Computed values

HSE run on triclinic TiTaNb3 [P-1, #2], Ti(Nb)^{0} (next to 4 Nb, 2 Ta and 2 Ti), 30-atom cell, chemical potentials of the pure elements (remark: doubtful: it includes the strain energy of another functional's geometry) finished: ΔEf = 0.26 eV
SOGGA11 run on tetragonal VRuCoGa [P4mm, #99], neutral vanadium on the Ru site, 32-atom cell, chemical potentials of the pure elements (remark: doubtful: it includes the strain energy of another functional's geometry) finished: ΔEf = 0.27 eV